Computed values

formula, case, functional, remark, result
Si dangling bond (backed by two Si and one O) with added O near the interface of HfO2/SiO2 on Si(001), 0.6 Å into the silicon from its upper (001) interface with SiO₂ (interface 1), HSE06, one site in one model; a lower structure may be missing; the passivant also bonds to other atoms; the defect moves or rebonds away from this site; this method missed its lab check, transition level above valence band of Si (+1/-1) 0.89 eV
an N vacancy near the interface of Si3N4 on Si(111), "5.4 Å into the amorphous Si3N4 from interface 1, at a site bonded to 3 Si", HISS, one site in one model; one charge is only metastable; the same calculation in HSE06 missed its lab check, transition level above valence band of Si (+1/0) 1.45 eV
C on Si's site near the interface of SiO2 on Si(001) (model 3), "1.4 Å into the amorphous SiO2 from interface 2, at a site bonded to 4 O", TASK, one site in one model; one charge is only metastable; the same calculation in HSE06 missed its lab check, transition level above valence band of Si (0/-1) 2.21 eV
oxygen vacancy near the HfO₂/Si(001) interface, "2.7 Å into the amorphous HfO₂ from interface 1, the upper (001) face of silicon against HfO₂", HISS, one site in one model; one charge is only metastable; a nearby site is lower; a lower state of another sort isn't counted; a lower structure may be missing; the same calculation in HSE06 missed its lab check, transition level above valence band of Si (+2/+1) 1.84 eV; transition level above valence band of Si (+2/0) 1.69 eV
O vacancy with 2 F atoms added near the interface between Si₄O₅N₂ and Si(001), "Si side of interface 2, d = 0.6 Å", HSE06, one site in one model; one charge is only metastable; this method missed its lab check, transition level above valence band of Si (+1/0) -0.39 eV
Si vacancy near the Si₂N₂O/Si(001) interface, "d = 2.3 Å into Si from interface 1, 4 bonded Si neighbours", TASK, one site in one model; one charge is only metastable; a nearby site is lower; a lower state of another sort isn't counted; includes a wider rearrangement of the stack; the same calculation in HSE06 missed its lab check, transition level above valence band of Si (0/-1) 1.45 eV
interstitial H near the interface of Hf0.5Zr0.5O2/SiO2 on Si(001), "0.7 Å into the amorphous SiO2 from interface 2, the first interface of SiO2 with Hf0.5Zr0.5O2, bonded to 1 O at charge +1, bonded to 1 Hf + 1 Zr at charge -1", HSE06, "one site in one model; one charge is only metastable; the H stays a proton, with its electrons on the stack's own atoms; this method missed its lab check", transition level above valence band of Si (+1/0) 1.61 eV; transition level below conduction band of Si (+1/0) -0.48 eV; transition level above valence band of amorphous SiO2 (+1/0) 5.14 eV; transition level below conduction band of amorphous SiO2 (+1/0) 2.34 eV; transition level above valence band of amorphous Hf0.5Zr0.5O2 (+1/0) 4.71 eV; transition level below conduction band of amorphous Hf0.5Zr0.5O2 (+1/0) 0.59 eV
O vacancy near the interface of ZrO₂/SiO₂ on Si(001), "0.8 Å into amorphous SiO₂ from interface 3 (second SiO₂/ZrO₂ interface), site bonded to 1 Si and 2 Zr", TASK, one site in one model; a metastable level in HSE06; a nearby site is lower; a lower state of another sort isn't counted; the same calculation in HSE06 missed its lab check, transition level above valence band of Si (+1/0) 0.11 eV
an O vacancy with added Cl near the interface of Al2O3 on Si(001), "0.2 Å into the amorphous Al2O3 from interface 1, the upper (001) face of Si against Al2O3", HSE06, one site in one model; one charge is only metastable; this method missed its lab check, transition level above valence band of Si (+1/0) 1.29 eV